Simulation summary

hafnium disulfide (HfS2) (space group I-42d) by PBE (remark: doubtful: it includes the strain energy of another functional's geometry) -> energy relative to the octahedral (1T) structure 316.3 meV/atom
ZrTe2 (space group P63/mmc) by LDA (VWN) (remark: doubtful: it includes the strain energy of another functional's geometry) -> energy relative to the octahedral (1T) structure 129.3 meV/atom
hafnium diselenide (HfSe2) (space group P63/mmc) by optB88-vdW -> energy relative to the octahedral (1T) structure 182.3 meV/atom
tin diselenide (SnSe2) (space group Pa-3) by LDA (remark: doubtful: it includes the strain energy of another functional's geometry) -> energy relative to the octahedral (1T) structure 192.5 meV/atom
hafnium ditelluride (HfTe2) (space group Pa-3) by r²SCAN+rVV10 -> energy relative to the octahedral (1T) structure 304.5 meV/atom
chromium diselenide (CrSe2) (space group P63/mmc) by PBE (remark: doubtful: it includes the strain energy of another functional's geometry) -> energy relative to the octahedral (1T) structure 48.99 meV/atom